With r²SCAN, we obtain for a (10-10) film of CaAuSb (about 8 Å thick) an electron affinity of 4.12 eV. With r2SCAN+D3(BJ), we obtain for Bi substituting for S in GaS (R-3m) (1 in 26) a substitution energy of 3.12 eV.